First-principles data

crystal  system  theory  remark  shortest bond from adsorbate O to surface Si [Å]
atomic O on TaSi₂(101̄2), Si termination, precovered by 11.8 O per nm²  surface cell area 1.53 nm²  rev-vdW-DF2  the surface itself rearranges; the layer rearranges into a lower form than its reference; the layer has a lower arrangement that the search missed  1.68